DFT results

Ga-Lu co-doped wurtzite AlN with 12.5% Ga and 12.5% Lu on the cation sites, 0 GPa, Al$_{36}$Ga$_{6}$Lu$_{6}$N$_{48}$ quasirandom supercell, single configuration by r2SCAN meta-GGA (remark: the same calculation in r2SCAN+rVV10 missed its lab check) -> electromechanical coupling kt² 7.7 %